Simulation summary

Task: estimate the r²SCAN+rVV10//rev-vdW-DF2 result for SiClF2 adsorbed on the (111) facet of CoSi2 with Si as the terminating layer (remark: the same calculation in rev-vdW-DF2 missed its lab check).
Answer: formation energy (against HF(g), SiH4(g), HCl(g) and H2(g)) -4.64 eV

Q: What does optB88-vdW//rev-vdW-DF2 give for the reaction 2 TiI4(g) + SiCl4(g) + 4 H2(g) → TiSi(s) + TiCl4(g) + 8 HI(g) (remark: this method missed its lab check, putting depositions too far uphill)?
A: The electronic reaction energy is 6.09 eV, the reaction free energy with each gas at 1 bar (200 °C) is 4.38 eV, the reaction free energy with each gas at 1 bar (300 °C) is 4.07 eV and the reaction free energy with each gas at 1 bar (400 °C) is 3.77 eV.

Task: estimate the PBEsol ΔSCF on r²SCAN+rVV10 geometries result for an F atom (in C5HF6O2; bonded to C; one of 6 alike) of reacted hexafluoroacetylacetone (enol) (split into C5HF6O2 (on In and Zn) and H (on O)) on bare amorphous InGaZnO4 (coverage 0.86 per nm²) (remark: not checked against measurements; one small patch, and a learned potential made the glass; other products may be lower).
Answer: core-level F 1s binding-energy shift (relative to F bonded to C in gaseous Hhfac, 1.35 Å from its heavy neighbour) -0.77 eV

Q: What does r²SCAN+rVV10 + transition-state theory with a kT/h prefactor give for a threefold-coordinated Si atom with one dangling bond and three C neighbours, near the interface between Al2O3 and 4H-SiC(0001) (0.8 Å into the 4H-SiC from interface 1, the Si face, (0001), of 4H-SiC against Al2O3, total charge 0, reaction: Si• + HF → Si-F + H) (remark: one path at one site in one model; a route with other bond changes is lower; not checked against measurements)?
A: The log10 of the zero-point-corrected forward rate per second (at 125 °C) is 3.4, the log10 of the zero-point-corrected forward rate per second (at 400 °C) is 7.5, the log10 of the zero-point-corrected reverse rate per second (at 125 °C) is 3.2 and the log10 of the zero-point-corrected reverse rate per second (at 400 °C) is 7.4.

Task: estimate the r2SCAN result for Ir_i in beta-silicon nitride [P63/m, #176] (ground-state structure at each charge state q) (remark: not checked against measurements).
Answer: transition level above valence band (0/-1) 2.55 eV, pressure coefficient of the transition level's height above the valence band (0/-1) 2 meV/GPa and pressure coefficient of the transition level's depth below the conduction band (0/-1) 12 meV/GPa

Q: What does LAK with a full core hole on r²SCAN geometries give for an O atom (of a hydroxyl; neighbours In at 2.17 Å (which has 5 O), In at 2.24 Å (6 O), In at 2.33 Å (6 O); H at 0.977 Å; 0.98 Å from the defect) at interstitial H (charge +1; as a hydroxyl; nearest metals In at 2.5 Å, In at 2.6 Å, In at 2.8 Å, Ga at 3.1 Å and In at 3.1 Å) in amorphous In-Ga-Zn oxide (In:Ga:Zn = 4:1:1) (1 eV broadening, energy scale calibrated to ZnO's measured peak) (remark: not checked against measurements; a learned potential made the glass)?
A: The peak cross-section of the O K-edge absorption (1st of 2 peaks) is 1.39 Mb and the peak cross-section of the O K-edge absorption (2nd of 2 peaks) is 0.91 Mb.

Q: What does r²SCAN-D4//ωB97X-D3(BJ) give for gaseous SeHI (name: hydridoiodoselenium) (remark: not checked against measurements)?
A: The vertical ionization energy is 8.76 eV, the adiabatic ionization energy is 8.77 eV and the adiabatic electron affinity is 2.07 eV.

Q: What does RPBE on r²SCAN+rVV10 geometries give for one Li atom on free-standing monolayer 1H-MoSe2 with one Se vacancy in the upper face (remark: the same calculation in r2SCAN+rVV10 missed its lab check; the top is a crossing of two electronic states)?
A: The energy relative to the free atom (at the transition state for passing through) is 1.59 eV and the energy relative to an adatom on the pristine sheet (at the transition state for passing through) is 2.67 eV.

Task: estimate the ωB97M-V/SMD//B3LYP-D4 with no outer waters result for aqueous [MoO3(C3H2O4)(H2O)]²⁻ (distorted octahedral, singlet, ligand bound by 2 carboxyl O; ligand, in any protonation state: malonate).
Answer: HOMO energy -9.710 eV, LUMO energy (may be a diffuse state) 0.841 eV, continuum solvation energy -822.9 kJ/mol and dipole moment (about the center of mass) 3.57 D

Q: What does PBEsol ΔSCF on r²SCAN geometries give for an O atom (bonded to 2 Si at 1.61 to 1.62 Å with an angle of 169°; 4.9 Å into the amorphous SiO2 from the electrode's outer plane) in a stack of amorphous SiO2 between Pt(111) electrodes (remark: atoms' shifts narrowly missed their lab check; one small model of the interface; the stack has a lower, rebuilt form; the shift's zero is unsure by a few tenths of an eV)?
A: The core-level O 1s binding-energy shift (relative to the mean line 3 to 5.5 Å from the metal in the amorphous SiO2) is 0.22 eV, the initial-state part of the O 1s shift (relative to the mean line 3 to 5.5 Å from the metal in the amorphous SiO2) is 0.12 eV and the final-state (screening) part of the O 1s shift (relative to the mean line 3 to 5.5 Å from the metal in the amorphous SiO2) is 0.10 eV.

Task: estimate the r²SCAN + Boltzmann transport with a constant relaxation time result for Hf6PtAl2 [P-62m, #189] (r2SCAN-relaxed structure) (remark: this method missed its lab check on Hall coefficients for a constant mean free path; so anisotropic that a polycrystal's value can lie far from the mean).
Answer: ordinary weak-field Hall coefficient at 295 K (negative if electron-like) (field along a) -2.88 ×10⁻¹⁰ m³/C, ordinary weak-field Hall coefficient at 295 K (negative if electron-like) (field along c) 12.9 ×10⁻¹⁰ m³/C and ordinary weak-field Hall coefficient at 295 K (negative if electron-like) (averaged over directions) 2.37 ×10⁻¹⁰ m³/C

Q: What does r²SCAN+rVV10 with HSE06 band edges give for Ru on Cd's site in wurtzite CdSe [P63mc] (with the pure elements as reservoirs) (remark: not checked against measurements)?
A: The formation energy with Fermi level in mid gap is 3.13 eV and the most stable charge with Fermi level in mid gap is 1 e.

Task: estimate the PBEsol result for the Ag impurity on the (111) surface of nickel (Ni) [Fm-3m, #225] (unreconstructed vicinal (557), A-type steps, 12.0 Å terraces, Ag substituting for a surface-layer Ni atom at the step foot, one per 7.3 Å of step length) (remark: converged only to about 0.04 eV).
Answer: change in the work function from the clean surface's 0.00 eV

Task: estimate the r²SCAN+rVV10 result for P21/c ZrO2 co-doped with 3.12% Ta on the cation sublattice and 1.56% N on the anion sublattice (fully relaxed Zr31TaO63N supercell, one special quasi-random structure) (remark: not checked against measurements).
Answer: energy relative to the polar Pca21 phase -37.0 meV per formula unit

Q: What does RPBE give for Al_i in nickel monoaluminide (NiAl) [Pm-3m, #221] (remark: the same calculation in r2SCAN missed its lab check on diffusion in compounds; its lowest form is Al on Ni's site plus Ni interstitial; a lower path may exist)?
A: The migration barrier is 0.32 eV, the activation energy of diffusion, formation plus migration (stoichiometric crystal at 300 °C) is 5.32 eV and the migration barrier counted from the lowest metastable state on its path is 0.10 eV.

Q: What does HSE06 ΔSCF on r²SCAN geometries give for C_O in monoclinic gallium oxide (charge 0, on the O site with 3 Ga at 1.84 to 1.94 Å, atom: O with 1 C at 1.62 Å and 3 Ga at 1.97 to 2.19 Å, 1.6 Å from the defect) (remark: such values missed their lab check)?
A: The core-level O 1s binding-energy shift (relative to the same site in the perfect crystal) is 1.64 eV and the core-level O 1s binding-energy shift (relative to the mean over O's sites in the perfect crystal) is 1.77 eV.

Q: What does HISS give for V_O in a-In-Ga-Zn-O (In:Ga:Zn = 1:2:1) (simulation cell of 171 atoms, sample ID 2, Fermi level at the conduction band bottom, energies vs. ½O2) (remark: a learned potential made the glass; not checked against measurements; corrected for the glass's own relaxation)?
A: The lowest formation energy plus long-range migration barrier (charge +2) is 4.45 eV.

Task: estimate the CCSD(T)//ωB97X-D3(BJ) result for HfHCl3 → HfCl3 + H (gas phase) (remark: not checked against measurements).
Answer: bond dissociation energy at 0 K 3.25 eV

Q: What does RPBE//rev-vdW-DF2 give for the reaction Ir(acac)3(g) + 9/2 CH3CH(CH3)OH(g) → Ir(s) + 9/2 CH3C(CH3)O(g) + 6 CH3CHO(g) + 3/2 C2H4(g) (acac: acetylacetonate) (remark: this method missed its lab check, putting depositions too far uphill)?
A: The electronic reaction energy is 2.30 eV, the reaction free energy with each gas at 1 bar (200 °C) is -4.45 eV, the reaction free energy with each gas at 1 bar (300 °C) is -5.68 eV and the reaction free energy with each gas at 1 bar (400 °C) is -6.90 eV.

Task: estimate the r2SCAN result for the P_Ge–V_Ge pair in diamond-cubic germanium (at the experimental lattice parameters, charge state -1) (remark: the ground state's spin is unsure).
Answer: Bader charge of Ge (one atom 5.0 Å from the defect's centre) -0.03 e, Bader charge of Ge (mean over 2 atoms 5.7 Å from the defect's centre) -0.01 e and Bader charge of Ge (one atom 5.8 Å from the defect's centre) -0.02 e

Task: estimate the rev-vdW-DF2 result for WO(C2H4)F3 adsorbed on W(110).
Answer: net Bader charge on the adsorbate -1.89 e, work function change on adsorption (one adsorbate per 1.14 nm²) 0.42 eV and highest harmonic wavenumber of the adsorbate 2995 cm-1

Q: What does CCSD(T)//PBE0-D3(BJ) give for the gas-phase reaction GaH2(NiPr2) → GaH + HNiPr2 (remark: not checked against measurements)?
A: The reaction enthalpy at 298 K is 108.7 kJ/mol.

Q: What does vdW-DF2 give for adsorbed Br atom on the bare (110) surface of molybdenum (areal density of adsorbates: 0.89 nm⁻²)?
A: The shortest bond from adsorbate Br to surface Mo is 2.74 Å.

Task: estimate the rev-vdW-DF2//r²SCAN+rVV10 result for Mo(CO)6 adsorbed on a full inhibitor layer of hexafluoroacetylacetone (enol) (bound by Hhfac + OH* → C5HO2F6* + H2O; 2.7 per nm²), less one molecule per cell, on non-crystalline Al2O3 with 7.2 surface OH groups per square nanometer (surface cell area 1.11 nm²) (remark: not checked against measurements; one patch of a glass that a learned potential made; the slab has a lower form).
Answer: molecular adsorption energy (negative if bound) -0.35 eV